Simulation summary

Sr2TiPt4Ga3 [P-4m2] by SevenNet-l3i5 (machine-learned potential) (remark: without LO-TO splitting) -> top zone-centre optical mode 199 cm-1
tetragonal HfMn2Zn3 [P4/mmm] by HSEsol (remark: not the ground state; without LO-TO splitting) -> top zone-centre optical mode 207 cm-1
cubic Ba4AsTe3 [Pm-3m] by PET-MAD-S 1.6 (machine-learned potential) (remark: without LO-TO splitting) -> top zone-centre optical mode 114 cm-1
tetragonal K2GeI4 [I4/mmm] by DFT-r2SCAN (remark: without LO-TO splitting) -> top zone-centre optical mode 107 cm-1
Cd5Hg2Se2Te5 [R3m] by Stillinger-Weber (force field) (remark: without LO-TO splitting) -> top zone-centre optical mode 236 cm-1
orthorhombic Cs2TiI3Cl3 [Fmm2] by SevenNet-l3i5+D3(BJ) (machine-learned potential) (remark: without LO-TO splitting) -> top zone-centre optical mode 330 cm-1
tetragonal TaNi2Al5 [I4/mmm] by DFT-PBEsol (remark: without LO-TO splitting) -> top zone-centre optical mode 371 cm-1
tetragonal ZrHf2N [P4/nmm] by DFT-r2SCAN (remark: without LO-TO splitting) -> top zone-centre optical mode 497 cm-1
rhombohedral Mn2NiMoO6 [R3] by MACE-MPA-0 (machine-learned potential) (remark: without LO-TO splitting) -> top zone-centre optical mode 589 cm-1
cubic InMn4NiSe8 [F-43m] by DFT-r2SCAN (remark: doubtful; without LO-TO splitting) -> top zone-centre optical mode 252 cm-1
rhombohedral BaCaF2 [R-3m] by DFT (LDA) (remark: without LO-TO splitting) -> top zone-centre optical mode 354 cm-1
tetragonal Ti2Ru2CoCuAl2 [P-4m2] by DFT-PBEsol (remark: without LO-TO splitting) -> top zone-centre optical mode 369 cm-1
tetragonal HfTa2Fe3 [P4/mmm] by DFT-PBEsol (remark: without LO-TO splitting) -> top zone-centre optical mode 212 cm-1
tetragonal Hg2PoTe [P4/mmm] by DFT-r2SCAN (remark: without LO-TO splitting) -> top zone-centre optical mode 111 cm-1
cubic CrMn2Pt [Fm-3m] by DFT-PBEsol (remark: doubtful; without LO-TO splitting) -> top zone-centre optical mode 238 cm-1
chalcopyrite AuInSe2 by DFT-PBEsol (remark: without LO-TO splitting) -> top zone-centre optical mode 200 cm-1
monoclinic C4H4N8 [P21/c], at 2 GPa by rVV10 (remark: without LO-TO splitting) -> top zone-centre optical mode 3230 cm-1
orthorhombic Ba2SrTi3O9 [Amm2] by MACE-MPA-0 (machine-learned potential) (remark: without LO-TO splitting) -> top zone-centre optical mode 791 cm-1
Ba2Pt2Pd2As3 [I-4m2] by PET-MAD-S 1.6 (machine-learned potential) (remark: without LO-TO splitting) -> top zone-centre optical mode 216 cm-1
triclinic C4H12F4O2Se2Sn2 [P-1], at 2 GPa by r2SCAN+D3(BJ) (remark: without LO-TO splitting) -> top zone-centre optical mode 3204 cm-1
hexagonal RbPuCO5 [P63/mmc] by DFT-r2SCAN (remark: doubtful; without LO-TO splitting) -> top zone-centre optical mode 1481 cm-1
Hf2BiAs [R-3m] by DFT-PBEsol (remark: without LO-TO splitting) -> top zone-centre optical mode 251 cm-1
hexagonal Mo4GaPbC2 [P-6m2] by PET-MAD-S 1.6 (machine-learned potential) (remark: without LO-TO splitting) -> top zone-centre optical mode 579 cm-1
In2MoWN6 [R3] by DFT-PBEsol (remark: without LO-TO splitting) -> top zone-centre optical mode 911 cm-1
trigonal TlGeS3 [P-31m] by PET-OMAD-S+D3(BJ) (machine-learned potential) (remark: without LO-TO splitting) -> top zone-centre optical mode 379 cm-1
HgCu2SbS4 [I-42m] by PET-MAD-S 1.6 (machine-learned potential) (remark: without LO-TO splitting) -> top zone-centre optical mode 276 cm-1
tetragonal Sc2CrAu9 [P4/mmm] by PET-OMat-S (machine-learned potential) (remark: without LO-TO splitting) -> top zone-centre optical mode 193 cm-1
Eu3TiPt4 [P4/mmm] by DFT-PBEsol (remark: without LO-TO splitting) -> top zone-centre optical mode 219 cm-1
cubic AgCu7 [Fm-3m] by DFT-PBEsol (remark: without LO-TO splitting) -> top zone-centre optical mode 269 cm-1
Na3RbK2Bi2 [P3m1] by PET-MAD-S 1.6 (machine-learned potential) (remark: without LO-TO splitting) -> top zone-centre optical mode 174 cm-1
tetragonal CdPb4Se5 [I4/mmm] by DFT-r2SCAN (remark: without LO-TO splitting) -> top zone-centre optical mode 176 cm-1
orthorhombic HfScLiCuSn4 [Pmm2] by PET-OMat-S (machine-learned potential) (remark: without LO-TO splitting) -> top zone-centre optical mode 426 cm-1